- Al3Rh3NiPd2Zn3 (Imm2, No. 44): HISS (remark: doubtful: the cell and its end members may not have kept one structure) enthalpy of mixing ΔH_mix from the F-43m end members AlRhPdZn and AlRhNiZn 3.111 meV atom⁻¹
- Al3Rh3Ni2PdZn3 (Imm2): DFT-PBEsol (remark: doubtful: the cell and its end members may not have kept one structure) enthalpy of mixing ΔH_mix from the F-43m end members AlRhPdZn and AlRhNiZn 2.829 meV atom⁻¹